{"formula": "Cs2CuBrCl6", "sg": "I4/mmm", "xc": "SCAN", "remark": "doubtful: it includes the strain energy of another functional's geometry", "formation energy [eV/atom]": -1.28}
{"formula": "Al₇NP₆", "sg": "R3m, #160", "xc": "vdW-DF2", "remark": "doubtful: it includes the strain energy of another functional's geometry", "formation energy [eV/atom]": -0.82}
{"formula": "GaAl₃Ba₂Se₈", "sg": "Pm, #6", "xc": "MACE-MPA-0 (machine-learned potential)", "formation energy [eV/atom]": -1.27}
{"formula": "Al₅Co₂", "sg": "R3̄m, #166", "case": "spin-polarized, FM", "xc": "DFT (PBEsol)", "formation energy [eV/atom]": -0.16, "measured": "Al5Co2 (hexagonal, P63/mmc): formation enthalpy = -70 kcal/mol"}
{"formula": "CdRhIrTi", "sg": "F4̄3m, #216", "xc": "RPA@r2SCAN", "formation energy [eV/atom]": -0.53}
{"formula": "Ni9ZnGa2", "sg": "P4/mmm", "xc": "PET-OMat-S (machine-learned potential)", "formation energy [eV/atom]": -0.22}
{"formula": "Sn₂Cd₂Sb₃P", "sg": "C2, #5", "xc": "DFT (PBEsol)", "formation energy [eV/atom]": 0.00}
{"formula": "Mn5Pd", "sg": "Amm2", "xc": "SevenNet-0 (machine-learned potential)", "formation energy [eV/atom]": 0.07}
{"formula": "InZnBa", "sg": "P6₃/mmc, #194", "xc": "DFT (PBEsol)", "formation energy [eV/atom]": -0.31}
{"formula": "Sn₄NbS₈Se₂", "sg": "P3m1, #156", "xc": "hybrid DFT (HSE06)", "remark": "doubtful: it includes the strain energy of another functional's geometry", "formation energy [eV/atom]": -0.50}
{"formula": "La2Sc4P2S", "sg": "Cm", "xc": "r2SCAN+D3(BJ)", "formation energy [eV/atom]": -1.23}
{"formula": "SnCuAgY", "sg": "F4̄3m, #216", "xc": "DFT (r2SCAN)", "formation energy [eV/atom]": -0.34}
{"formula": "YMg₅", "sg": "P4/mmm, #123", "xc": "DFT (PBEsol)", "formation energy [eV/atom]": -0.04}
{"formula": "Al₄Ni₂IrRu", "sg": "Pmm2, #25", "xc": "TPSS", "remark": "doubtful: it includes the strain energy of another functional's geometry", "formation energy [eV/atom]": -0.75}
{"formula": "NbBiO₄", "sg": "C2/c, #15", "xc": "DFT (r2SCAN)", "formation energy [eV/atom]": -2.34}
{"formula": "AuNb", "sg": "P4/mmm, #123", "xc": "MACE-MPA-0 (machine-learned potential)", "formation energy [eV/atom]": -0.11}